Simulation summary

Within DFT-r2SCAN, double perovskite La2NiPtO6 is found to have a formation energy from the elements of -2.38 eV/atom.
Within DFT-r2SCAN, CoPtSi (space group P4/nmm) is found to have a density of states N(E) averaged over approximately EF ± 0.4 eV of 0.788 states/eV per atom.
Arsenic incorporated on the selenium sublattice in MgAl2Se4 (space group P-42m) (1 out of 16) was studied in MACE-MPA-0 (machine-learned potential), where its substitutional energy equals 1.92 eV.
The (11-20) surface plane of InAl3As2Sb2 (space group P3m1) (8.5 Å thin film) was studied in HSE03, where its calculated direct gap Eg,dir equals 1.624 eV.
A neutral S vacancy (site 1 of 5) in W3MoS5Te3 (space group P3m1) (36-atom cell, from the pure elements) was studied in rVV10, where its E_form equals 3.47 eV.
A neutral Ti vacancy (site 3 of 3) in Ti5In6 (space group Immm) (33-atom cell) was studied in DFT-HSE06, where its density of states N(E) averaged over approximately EF ± 0.4 eV equals 0.525 states/eV per atom.
Within BLYP, TaMo3Ge4Si4 (space group Pm) is found to have a density of states N(E) averaged over approximately EF ± 0.4 eV of 0.229 states/eV per atom.
Manganese incorporated on the zinc sublattice in kesterite copper zinc tin sulphide (1 out of 4) was studied in DFT-r2SCAN, where its lattice parameter along the a axis equals 5.422 Å, its lattice constant c equals 10.86 Å, its average nearest-neighbor distance at the 4-coordinate dopant site equals 2.397 Å and its relative variation of the volume per atom equals 0.627 %.
Sr6CuAg5Zn6 (space group P-62m) was studied in DFT-r2SCAN, where its V/N equals 24.3 A^3/atom.
Within DFT-PBEsol, a neutral cadmium vacancy defect (next to 4 Se) in Cd4Se3Te (space group Amm2) (32-site supercell, all Δμ = 0 relative to the elemental phases) is found to have an E_form of 3.09 eV.
Within DFT-r2SCAN, a neutral N interstitial in Hf5Cu3 (space group P4/mmm) (32-atom cell, Hf-rich) (remark: doubtful) is found to have an E_form of -2.63 eV.
Hg substituting for Zn (site 2 of 3) in Cd3Zn3S2Se4 (space group Cm) (1 in 9) was studied in DFT-PBEsol, where its substitutional energy equals 1.03 eV.
Sr3NBi (space group Pm-3m) was studied in DFT-r2SCAN, where its K0 equals 48 GPa.
The (10-11) surface plane of NiAu4Sn10 (space group R-3m) (7.9 Å thin film) was studied in WC, where its density of states N(E) averaged over approximately EF ± 0.2 eV equals 0.464 states/eV per atom.
Within MGGAC, P substituting for O (site 1 of 4) in La2TaNbO8 (space group P2) (6.25% P) is found to have a net magnetic moment of the simulation cell (spin only) of 0.998 Bohr magnetons and a largest local spin magnetic moment μ_spin of 0.345 Bohr magnetons.
Within DFT-r2SCAN, P substituting for Te in MgTe (space group F-43m) (1 in 16) is found to have a lattice parameter along the a axis of 6.425 Å, an average nearest-neighbor distance at the 4-coordinate dopant site of 2.502 Å and a relative variation of the volume per atom of -1.853 %.
Bromine incorporated on the phosphorus sublattice (4-fold site) in molybdenum diphosphide (MoP2) (space group Cmc2_1) (1 out of 24) was studied in OFR2 (remark: doubtful: it includes the strain energy of another functional's geometry), where its substitutional energy equals 2.10 eV.
Within DFT-r2SCAN, a neutral Si vacancy (next to 2 Ge, 1 Si and 1 Sn) in Si4Ge3Sn (space group Amm2) (32-atom cell, from the pure elements) is found to have an E_form of 1.63 eV.
The (010) surface plane of Sr2CaIr (space group Pnma) (4.8 Å thin film) was studied in DFT-HSE06, where its E_vac − EF equals 2.59 eV.
Within DFT (LDA), a neutral copper vacancy defect (next to 2 Ag, 6 Co and 4 Cu) in Co3Ag2Cu3 (space group Cm) (24 atoms per supercell) is found to have a density of states N(E) averaged over approximately EF ± 0.4 eV of 1.121 states/eV per atom, a degree of spin polarisation around EF of -67.00 %, a net magnetic moment of the simulation cell (spin only) of 14.17 Bohr magnetons and a largest local spin magnetic moment μ_spin of 1.558 Bohr magnetons.
Lead incorporated on the scandium sublattice in scandium orthoaluminate perovskite (space group Pnma) (1 out of 8) was studied in DFT-r2SCAN, where its substitutional energy equals 8.35 eV.
TaWAl6 (space group Cmmm) was studied in DFT-HSE06, where its density of states N(E) averaged over approximately EF ± 0.4 eV equals 0.289 states/eV per atom.
Within PBEsol+DMFT, Rb2CaNiF6 (space group Fm-3m) is found to have a largest persistent d-electron local moment in the paramagnet of 1.933 Bohr magnetons and a largest instantaneous d-electron local moment of 1.950 Bohr magnetons.
A (0001)-oriented film of HfPd3 (thickness of about 12 Å, with substitution of the outermost Pd by Ag) was studied in DFT-PBEsol, where its density of states N(E) averaged over approximately EF ± 0.2 eV equals 0.392 states/eV per atom.